Heusler MnRu2Si by SCAN (remark: not the ground state) => net moment 0.76 μB per atom